Within HSE06-D3(BJ)//r²SCAN+rVV10 with a ωB97M-V cluster correction, the reaction SiH2(g) → SiH2* (addition to dangling bonds; the Si atom bridges the two sites) at two bonded surface atoms (bare Si and bare Si) on otherwise H-covered Si(110) (1.25 nm² cell) (remark: not checked against measurements; a structure isn't fully relaxed) is found to have a reaction energy (from the separated reactants to the product) of -3.14 eV.